Ti2Co4GeAl (P4/mmm)
functional: MACE-MPA-0 (machine-learned potential)
shear modulus (Hill average): 68.55 GPa
Young's modulus (Hill average): 183.1 GPa
elastic constant C11: 273.5 GPa
elastic constant C12: 118.7 GPa
elastic constant C13: 167.2 GPa
elastic constant C33: 215.3 GPa